At the HSE level, TlSrLaCuO5 in P4mm shows a calculated bandgap energy of 1.71 eV.
According to r²SCAN, Y3Mg3Ir2Zn in P-62m has a G-modulus of 34.0 GPa, a modulus of elasticity of 89.8 GPa, a Poisson ratio (ν) of 0.32, a ρ of 6.95 g/cm3, a bulk modulus of elasticity of 83.9 GPa and a Ranganathan–Ostoja-Starzewski anisotropy index of 0.20.
According to r²SCAN, CeCuSn in P6₃/mmc has a free-carrier plasma frequency of 1.61 eV, a root-mean-square Fermi velocity of 4.14 ×10⁵ m/s, a resistivity–mean free path product (ρλ) of 85.5 ×10⁻¹⁶ Ω m², a smallest intraband plasma frequency of 1.02 eV, a highest plasma frequency ω_p in any direction of 1.83 eV and a ρλ product along the best axis of 67.9 ×10⁻¹⁶ Ω m².
According to r²SCAN, EuHgSn in P6₃mc has a magnitude of m_s(Eu) with SOC of 6.83 μ_B and a net spin moment μ_S from a spin-orbit calculation of 6.98 μB per formula unit.
At the r²SCAN+rVV10 level, Li₂Ga₂Te₃Se in C2 shows a first-neighbor distance r(Ga–Se) of 2.43 Å, a first-neighbor distance r(Li–Se) of 2.53 Å and a first-neighbor distance r(Ga–Te) of 2.61 Å.
At the r²SCAN level, NaLiInF₅ in C2/c shows a mean Na Bader volume of 9.4 Å3, a mean Li Bader volume of 2.9 Å3, a mean In Bader volume of 11.1 Å3 and a mean F Bader volume of 17.0 Å3.
According to r²SCAN, La₂YGa in Cmcm has a main component V_zz of the EFG tensor at Ga of 4.37 ×10²¹ V/m², an EFG asymmetry parameter η at the Ga site of 0.91, a Ga NQCC (absolute value) of 18.1 MHz and a highest Ga NQR frequency of 10.2 MHz.
At the r²SCAN level, Sr₄PtAu₃ in Pmm2 shows a reflectance at a wavelength of 450 nm of 37 %, a reflectance at a wavelength of 550 nm of 37 %, a reflectance at a wavelength of 633 nm of 40 % and a reflectance at a wavelength of 650 nm of 40 %.
At the r²SCAN level, Ce₃Sn₅ in Cmcm shows a formation enthalpy of -0.71 eV per atom.
At the r²SCAN+rVV10 shifted to the HSE06 gap level, IrSI in Pmmn shows a static index of refraction (electronic only) of 3.46, an ion-clamped dielectric constant of 12.0, a long-wavelength birefringence of 1.508, a refractive-index anisotropy at 589 nm of 0.400, a lowest photon energy with direct absorption coefficient α_dir ≥ 1 μm⁻¹ of 1.07 eV and a calculated optical absorption onset relative to E_g of 0.10 eV.
According to r²SCAN, Ba₃Zn₂Ge₃ in Cmcm has a 5p-projected electron count per Ba site in the occupied bands of 6.0, a band center ε_5p − E_F of occupied Ba states of -14.13 eV, a 3d-projected electron count per Zn site in the occupied bands of 10, a band center ε_3d − E_F of occupied Zn states of -7.60 eV, a 4s-projected electron count per Ge site in the occupied bands of 1.7 and a band center ε_4s − E_F of occupied Ge states of -8.27 eV.
According to r²SCAN, Pt2MnIn in I4/mmm has a C_abs/V of a small sphere in water (400–700 nm) of 17 μm²/μm³ and a C_abs/V of a small sphere in water (700–1350 nm) of 5.6 μm²/μm³.